{"formula": "Br1 Cl4 P1", "sg": "P4/nmm, #129", "xc": "r2SCAN+rVV10", "shear modulus G [GPa]": 5, "elastic modulus [GPa]": 13}
{"formula": "HfZr3W2Re6", "sg": "Cm", "xc": "r2SCAN meta-GGA", "shear modulus G [GPa]": 76, "elastic modulus [GPa]": 207}
{"formula": "B3 Se1", "sg": "P-3m1, #164", "xc": "r2SCAN+rVV10", "shear modulus G [GPa]": 38, "elastic modulus [GPa]": 91}
{"formula": "Al2 Co1", "sg": "P21/c, #14", "xc": "r2SCAN meta-GGA", "shear modulus G [GPa]": 66, "elastic modulus [GPa]": 173}